Computed values

Formula, Symmetry, Functional, Remark, Energy of mixing from InCuHfSe3 and InCuHfS3 in the P21/m structure [meV/atom]
Hf₂Cu₂In₂Se₅S, "Pm, No. 6", HSE06, doubtful: it includes the strain energy of another functional's geometry, 2.883